## IrMn2 (Cmmm, no. 65)
r²SCAN results
enthalpy of formation: -0.4 eV per atom

## MgSO3·5H2O (P1)
r2SCAN+rVV10 results
enthalpy of formation: -1.3 eV per atom

## SnTl2O2F2 (I4/mmm, no. 139)
r²SCAN results
enthalpy of formation: -1.8 eV per atom

## GaNa2BO4 (I-4, no. 82)
r²SCAN results
enthalpy of formation: -2.2 eV per atom

## TaO2I (Cmcm, no. 63)
r²SCAN results
enthalpy of formation: -2.4 eV per atom

## BeSbF5 (Pnma, no. 62)
r2SCAN+rVV10 results
enthalpy of formation: -2.9 eV per atom

## Hg2ScBr5 (C2/m)
r2SCAN+rVV10 results
enthalpy of formation: -1.2 eV per atom

## NaNO3 (R3m, no. 160)
GGA-PBE results
enthalpy of formation: -0.9 eV per atom
measured: NaNO3 (R-3c): formation enthalpy -467.9 kJ/mol (298 K)